## C15 HfCo2 [Fd-3m, cubic]
BLYP results
site-resolved spin magnetic moment of Hf: 0.11 μ_B
site-resolved spin magnetic moment of Co: 0.68 μ_B

## cubic Laves phase HfZn2
rev-vdW-DF2 results
site-resolved spin magnetic moment of Hf: 0.35 μ_B

## C14 HfMn2 [P6_3/mmc, hexagonal]
PBE+D3 results
site-resolved spin magnetic moment of Hf: 0.09 μ_B
site-resolved spin magnetic moment of Mn: 0.96 μ_B